According to r2SCAN+rVV10 with dielectric-dependent hybrid r2SCAN band edges, I-42d ZnGeP2(101) on I-42d CuAlSe2(101), fit 2 (remark: this method missed its lab check) has a valence band offset of ZnGeP2 with respect to CuAlSe2 of 0.42 eV and a conduction band offset of ZnGeP2 with respect to CuAlSe2 of -0.26 eV.
According to DFT-r2SCAN, BaDyFe4O7 [P2_1] has a Curie temperature TC neglecting the 4f magnetic moments of 95 K, a mean-field transition temperature TMF without 4f moments of 334 K, a bandwidth of the spin-wave dispersion of 64 meV, a Dsw of 282 meV Å² and an Aex of 0.62 pJ/m.